Simulation summary

When the reaction cyclo[CH(O)CHCHCHCH]* + O* → cyclo[CCHCH(O)CHCH]* + OH* on Ir(100) is calculated with harmonic transition-state theory on optB88-vdW//rev-vdW-DF2 (remark: the same calculation in rev-vdW-DF2 missed its lab check on barriers; the barrier may be too low, as DFT didn't follow the whole path), the log10 k_fwd (s⁻¹ per site, unit coverages) at 200 °C is 0.3, the log10 k_fwd (s⁻¹ per site, unit coverages) at 300 °C is 2.4, the log10 k_fwd (s⁻¹ per site, unit coverages) at 400 °C is 4.0 and the log10 of the backward rate constant in site⁻¹ s⁻¹ at 300 °C and unit coverages is 5.2.
When the reaction Mo(CH2CHCH2)Cp(CO)2* → Mo(CH2CHCH2)Cp(CO)* + CO* on Mo(321) precovered with 1.8 (Cp) per nm² (slab cell with a surface area of 1.67 nm²) is calculated with harmonic transition-state theory on RPBE//rev-vdW-DF2 (remark: an adsorbate's ring lies on the surface, and has nearly left its metal; it may split as it lands; may be too fast, as any rise to the separated fragments isn't counted), the log10(k_1/s⁻¹), forward step, T = 200 °C is 9.5, the log10(k_1/s⁻¹), forward step, T = 300 °C is 10.2 and the log10(k_1/s⁻¹), forward step, T = 400 °C is 10.7.
When the reaction Rh(CH2CHCH2)3* + O* → Rh(CH2CHCH2)2* + CH2CH(CH2)O* on the Rh(100) surface is calculated with harmonic transition-state theory on rev-vdW-DF2 (remark: this method missed its lab check on barriers; a bond is so stretched that an adsorbate may be little more than its pieces; the barrier may be far too high, as the path may not begin at the reactant's lowest pose; the path may not begin at the reactant's pose; DFT didn't follow the whole path), the log10 k_fwd (s⁻¹ per site, unit coverages) at 200 °C is 0.4, the log10 k_fwd (s⁻¹ per site, unit coverages) at 300 °C is 2.4 and the log10 k_fwd (s⁻¹ per site, unit coverages) at 400 °C is 3.9.
We ran harmonic transition-state theory on optB88-vdW//rev-vdW-DF2 on CH3OH* → CH2OH* + H* on Ru(0001) precovered with 1.3 cod nm⁻² (1.59 nm² cell, cod: 1,5-cyclooctadiene) (remark: the same calculation in rev-vdW-DF2 missed its lab check on clean surfaces' barriers) and found that its log10(k_1/s⁻¹), forward step, T = 200 °C is 3.6, its log10(k_1/s⁻¹), forward step, T = 300 °C is 5.1, its log10(k_1/s⁻¹), forward step, T = 400 °C is 6.1 and its log10 of the backward rate constant in site⁻¹ s⁻¹ at 300 °C and unit coverages is 4.7.